Simulation summary

WC run on Ga₂Al₃N₂P₃ (#1), neutral Ga vacancy (V_Ga) (next to 3 N and 1 P), 30 atoms/cell (remark: doubtful: the moment doesn't fit the electron count, so bands are partly filled on this k-mesh) finished: total spin moment m_s of the cell = 1.627 μ_B, largest local spin magnetic moment μ_spin = 0.422 μ_B
PBEsol run on Nb2CrFe3 (P63/mmc), (10-10) surface, 4.2 Å film finished: total magnetic moment per atom = 0.93 Bohr magnetons per atom
r2SCAN run on tetragonal iron hemiboride, Fe-site As (As_Fe), sublattice concentration 1/16 finished: substitution energy = 2.69 eV
r2SCAN run on diiron phosphide (Fe₂P) (#62), (001) surface, t_film = 12.9 Å finished: total magnetic moment per atom = 1.05 Bohr magnetons per atom
MACE-MPA-0 (machine-learned potential) run on Sr₂NiRu₃Ge₄ (#21) finished: atomic volume = 19.7 Å^3/atom
HSE06 run on TaNb₄Ga₃ (#15), neutral Ta vacancy (V_Ta), 32-site supercell, all Δμ = 0 relative to the elemental phases (remark: doubtful: it includes the strain energy of another functional's geometry) finished: E_form = 2.59 eV
r2SCAN run on U₂N₂Te (101) (#139), t_film = 11.0 Å finished: D(E) averaged from about 0.2 eV below to about 0.2 eV above E_F = 0.470 states/eV per atom, spin polarisation near the Fermi level = 100 %, largest local spin magnetic moment μ_spin = 2.043 μ_B
r2SCAN run on σ-dinickel diphosphate (010), t_film = 4.9 Å (remark: not the ground state) finished: surface energy = 0.77 J/m^2
HISS run on Ge₂N₂O (#8), Ge-site Ti (Ti_Ge), sublattice concentration 1/12 finished: calculated largest spacing between adjacent energy levels near the Fermi level = 5.695 eV, calculated HOMO-LUMO gap = 5.695 eV
r2SCAN+D3(BJ)+SOC run on HgTeCl (#2), nanosheet, thickness 1 layer finished: energy of cleavage = 0.40 J/m^2
MACE-MPA-0 (machine-learned potential) run on TlPdF₃ (#221), Tl-site Hg (Hg_Tl), sublattice concentration 1/8 finished: substitution energy = 2.15 eV
PBEsol+DMFT run on Mn₂HfSnO₆ (#146) finished: highest long-lived on-site d-electron moment in the paramagnetic (PM) phase = 4.843 μ_B, max. instantaneous d moment = 4.859 μ_B